1. ZrPtSi2 [Pmn21], (010) surface, 11.5 Å film: PBEsol calculated band gap 0.00 eV
2. Ge4S4Te3Se, nanosheet: HSE06 calculated band gap 0.00 eV